Calculated properties

[DFT (PBEsol)] Sc4N2O3 (C2/m): direction-averaged optical dielectric constant = 6.017, n∞ (orientational average) = 2.453
[HLE17] NaPSe3 (C2/m): average electron effective mass = 1.63 m_e